DFT results

1. Mn2TeO6 (P4_2/mnm), uniaxially strained by -3% along [110], zero transverse strain: PBEsol net magnetization 0.7 μB/atom
2. gallium(III) antimonide-I, uniaxially strained by +3% along [110], zero transverse strain: B3LYP calculated VBM–CBM gap 0.5 eV [expt.: unstrained GaSb (sphalerite, F-43m): band gap 0.72 eV]
3. C14 HfFe2 (P6_3/mmc), under an applied pressure of 5 GPa: CHGNet 0.3.0 (machine-learned potential) V/N 14 Å^3/atom
4. TiNbO4 (Cmmm), +1.12% shear strain between [001] and [010]: PBEsol mean nearest-neighbor separation 1.982 Å, min. Ti–1NN distance 1.970 Å, longest Ti–X distance (X = first-shell neighbor) 1.988 Å